PBEsol + spin-orbit coupling run on Zr3RhIrIn3 (P-6) finished: resistivity at 300 K (a) = 69 μΩ cm, resistivity at 300 K (c) = 20 μΩ cm
r2SCAN meta-GGA run on Zn3SnS2F6 (P-3m1) (remark: has imaginary modes; without LO-TO splitting) finished: highest zone-center phonon = 539 cm⁻¹
r²SCAN + spin-orbit coupling run on Ba5As2O2 (Ima2) finished: undoped Seebeck coefficient (a, 900 K) = -470 μV/K, undoped Seebeck coefficient (b, 900 K) = -563 μV/K, undoped Seebeck coefficient (c, 900 K) = -445 μV/K
r²SCAN + spin-orbit coupling run on Ca2ZnO3 (Immm), n-type carriers finished: Seebeck coefficient at 600 K (doping 1e+18 per cm³) = -461 μV/K, Seebeck coefficient at 600 K (doping 1e+19 per cm³) = -267 μV/K, Seebeck coefficient at 600 K (doping 1e+20 per cm³) = -103 μV/K
r²SCAN + spin-orbit coupling run on TaRuP (Pnma) (remark: The undoped crystal's own electrons and holes change the coefficient by 10 μV/K or more up to 10²¹ per cm³ at 300 K, up to 10²¹ at 600 K and up to 10²¹ at 900 K, and the second set's often at heavier doping and lower temperature too. Those values, of which some even have their sign reversed, hang on the overlap, and on giving electrons and holes the same relaxation time. r2SCAN can close a real gap. HSE06 gives these bands no gap) finished: undoped conductivity over relaxation time (300 K) = 77 ×10¹⁸ per Ω m s, undoped conductivity over relaxation time (600 K) = 77 ×10¹⁸ per Ω m s, undoped conductivity over relaxation time (900 K) = 79 ×10¹⁸ per Ω m s
r2SCAN meta-GGA run on Nb8Ge (Fmmm) finished: plasma energy (a) = 4.0 eV, plasma energy (b) = 3.7 eV, plasma energy (c) = 2.8 eV
PBEsol + spin-orbit coupling run on LaIr2GeSi (I4mm) finished: resistivity rise at 300 K = 0.37 % per K, resistivity at 77 K = 3.6 μΩ cm, resistivity of 8nm wire along best of three axes at 300 K = 20 μΩ cm, current weighted mean free path at 300 K = 9.2 nm, Drude lifetime at 300 K = 15 fs, electronic thermal conductivity by Wiedemann Franz at 300 K = 33 W/(m K)
r2SCAN meta-GGA run on Ca2Mg(PO4)2·2H2O (P-1), T/K = 300 finished: lattice thermal conductivity = 4.0 W/(m K), isotopically pure lattice thermal conductivity = 4.0 W/(m K), lattice thermal conductivity in 100 nm grains = 3.3 W/(m K), lattice thermal diffusivity = 1.6 mm²/s, isochoric heat capacity = 2.47 MJ/(m³ K), heat capacity weighted anharmonic linewidth percent of frequency = 2.3
r2SCAN meta-GGA run on ErRhSi (Pnma) finished: highest phonon frequency = 355 cm-1, mean phonon frequency = 181 cm-1, Debye temperature of the mean phonon frequency = 346 K, widest phonon gap = 88 cm-1, zero point energy = 33.6 meV/atom, isochoric specific heat at 298 K = 0.232 J/(g K)
r2SCAN meta-GGA run on CsCl-type TiFe finished: plasma energy = 3.7 eV, root mean square Fermi speed = 0.60 ×10⁶ m/s, coupling weighted logarithmic mean phonon energy = 29 meV, coupling weighted root mean square phonon energy = 32 meV, lambda times mean square phonon energy = 100 meV², phonon energy below which half of lambda lies = 31 meV
HSE06 + spin-orbit coupling run on tetragonal Rb2KInF6, n-type carriers finished: Seebeck coefficient at 600 K (doping 1e+18 per cm³) = -508 μV/K, Seebeck coefficient at 600 K (doping 1e+19 per cm³) = -312 μV/K, Seebeck coefficient at 600 K (doping 1e+20 per cm³) = -134 μV/K
r²SCAN and r²SCAN+rVV10 run on BaCaAuBi (F-43m) finished: largest Pockels coefficient = 2.15 pm/V, largest n3r = 226 pm/V, largest n3r over the permittivity along the field = 6.22 pm/V, refractive index = 4.72
r2SCAN meta-GGA run on Ba3ZrNb2O9 (P-3m1) finished: formation energy = -3.26 eV per atom
r²SCAN+rVV10 run on SrCa4Se5 (C2/m), at 600 K finished: lattice thermal conductivity = 4.2 W/(m K), isotopically pure lattice thermal conductivity = 4.3 W/(m K), lattice thermal conductivity in 100 nm grains = 3.1 W/(m K), lattice thermal diffusivity = 2.7 mm²/s, isochoric heat capacity = 1.53 MJ/(m³ K), heat capacity weighted anharmonic linewidth percent of frequency = 2.2
r²SCAN+rVV10 run on Ba3LaBiS6 (R-3c), at 300 K finished: lattice thermal conductivity (a) = 1.2 W/(m K), lattice thermal conductivity (b) = 1.2 W/(m K), lattice thermal conductivity (c) = 1.8 W/(m K)
r²SCAN and r²SCAN+rVV10 run on HfZrSeS5 (Pm) (remark: signs depend on the cell's orientation) finished: Pockels coefficient (r11) = 7.09 pm/V, Pockels coefficient (r33) = 1.35 pm/V, Pockels coefficient (r21) = 0.66 pm/V, Pockels coefficient (r62) = 0.64 pm/V, Pockels coefficient (r51) = -0.57 pm/V, Pockels coefficient (r13) = -0.55 pm/V
HSE06 hybrid DFT run on Ba3Ge2B6O16 (P-1) finished: electronic permittivity = 2.90, refractive index = 1.70, birefringence = 0.041, reflectance below the gap = 0.067, electronic polarisability = 29.7 Å³ per formula unit
r²SCAN + spin-orbit coupling run on ZnAl2Se4 (Fd-3m), holes finished: Seebeck coefficient at 900 K (doping 1e+18 per cm³) = 764 μV/K, Seebeck coefficient at 900 K (doping 1e+19 per cm³) = 565 μV/K, Seebeck coefficient at 900 K (doping 1e+20 per cm³) = 367 μV/K, Seebeck coefficient at 900 K (doping 1e+21 per cm³) = 169 μV/K
r2SCAN meta-GGA run on Ca2Pd2In (C2/c) finished: plasma energy = 2.9 eV, root mean square Fermi speed = 0.51 ×10⁶ m/s, coupling weighted logarithmic mean phonon energy = 11 meV, coupling weighted root mean square phonon energy = 14 meV, lambda times mean square phonon energy = 34 meV², phonon energy below which half of lambda lies = 11 meV
HSE06 hybrid DFT run on As2O3 (P21) finished: electronic permittivity = 3.56, refractive index = 1.89, birefringence = 0.178, reflectance below the gap = 0.094, electronic polarisability = 8.77 Å³ per formula unit; vs observed: As2O3 (claudetite, P21/c): size of the birefringence = 0.14 (greatest minus least index); As2O3 (phase not stated): refractive index = 1.755 (at 589 nm, cation coordination 3, mean if anisotropic)
HSE06 + spin-orbit coupling run on SrBiCuSe3 (P21/m) finished: undoped Seebeck coefficient with scattering by density of states (600 K) = -685 μV/K, undoped Seebeck coefficient with scattering by density of states (900 K) = -438 μV/K
r²SCAN+U run on LuVO3 perovskite finished: percent change of axes for 1 percent of volume (a) = 0.22, percent change of axes for 1 percent of volume (b) = 0.39, percent change of axes for 1 percent of volume (c) = 0.39
r2SCAN meta-GGA run on TiGe2O6 (C2/c) finished: rms displacement at 298 K (O, a) = 0.099 Å, rms displacement at 298 K (O, b) = 0.122 Å, rms displacement at 298 K (O, c) = 0.101 Å
r2SCAN meta-GGA run on wurtzite GeSi (P63mc) finished: vibrational free energy (50 K) = 49 meV/atom, vibrational free energy (100 K) = 47 meV/atom, vibrational free energy (200 K) = 34 meV/atom, vibrational free energy (298 K) = 13 meV/atom, vibrational free energy (600 K) = -92 meV/atom, vibrational free energy (1000 K) = -288 meV/atom